Simulation summary

crystal & space group & system & theory & remark & result \\
\hline
NiPdLaSb$_2$ & P4/nmm & (100) surface, d$_{slab}$ = 9.1 Å & HSE & - & average DOS within approximately ±0.2 eV of the Fermi level 0.405 states/eV per atom \\
Al$_2$Ru$_3$Ti & P4/mmm & - & HISS & - & average DOS within approximately ±0.2 eV of the Fermi level 0.315 states/eV per atom \\
Pt8In & I4/mmm & (100) surface, 8.4 Å film & r²SCAN & - & average DOS within approximately ±0.2 eV of the Fermi level 1.167 states/eV per atom \\
BaCd & Pm-3m & (110) surface, 14.7 Å film & DFT-LDA & - & average DOS within approximately ±0.2 eV of the Fermi level 0.858 states/eV per atom \\
Sn$_3$CuAuCo & P$\bar{3}$m1 & (10$\bar{1}$0) surface, d$_{slab}$ = 7.0 Å & GGA-PBEsol & - & average DOS within approximately ±0.2 eV of the Fermi level 0.672 states/eV per atom \\
ZrHf$_2$N$_2$ & R3m & (11$\bar{2}$0) surface, d$_{slab}$ = 11.2 Å & GGA-PBEsol & - & average DOS within approximately ±0.2 eV of the Fermi level 0.646 states/eV per atom \\
MoNb$_2$Zr & P4/mmm & (110) surface, d$_{slab}$ = 9.1 Å & r²SCAN & - & average DOS within approximately ±0.2 eV of the Fermi level 0.907 states/eV per atom \\
Mn$_2$YPN & Cmcm & - & DFT-LDA & - & average DOS within approximately ±0.2 eV of the Fermi level 0.790 states/eV per atom; near-E$_F$ spin polarization 20.99 %; maximum spin magnetic moment on a single atom 2.004 Bohr magnetons \\
Y3Al & Pm-3m & (111) surface, 10.9 Å film & r2SCAN+rVV10 & - & average DOS within approximately ±0.2 eV of the Fermi level 1.283 states/eV per atom \\
Cu$_8$Pt$_2$Rh & C2/m & (100) surface, d$_{slab}$ = 12.7 Å & r2SCAN+rVV10 & - & average DOS within approximately ±0.2 eV of the Fermi level 0.471 states/eV per atom \\
SnTiSSe$_3$ & Cm & two-dimensional (2D) nanosheet, 2-layer-thick film & optB88-vdW & - & average DOS within approximately ±0.2 eV of the Fermi level 0.263 states/eV per atom \\
Co$_2$CsS$_2$ & I4/mmm & (100) surface, d$_{slab}$ = 7.4 Å & GGA-PBEsol & - & average DOS within approximately ±0.2 eV of the Fermi level 0.646 states/eV per atom; maximum spin magnetic moment on a single atom 0.000 Bohr magnetons \\
Sc3CoIn2 & P4/mmm & - & LDA+SOC & - & average DOS within approximately ±0.2 eV of the Fermi level 0.698 states/eV per atom; maximum spin magnetic moment on a single atom 0.414 Bohr magnetons; largest single-atom μ$_{orb}$ (magnitude) 0.023 Bohr magnetons \\
AuAl & P4/nmm & (110) surface, 10.0 Å film & DFT-LDA & - & average DOS within approximately ±0.2 eV of the Fermi level 0.246 states/eV per atom \\
Pt$_3$Hf$_2$Mg$_2$ & R$\bar{3}$m & (10$\bar{1}$1) surface, d$_{slab}$ = 3.9 Å & GGA-PBEsol & - & average DOS within approximately ±0.2 eV of the Fermi level 0.409 states/eV per atom \\
CuPd$_2$Hf & P4/mmm & (110) surface, d$_{slab}$ = 4.7 Å & r²SCAN & doubtful & average DOS within approximately ±0.2 eV of the Fermi level 0.426 states/eV per atom \\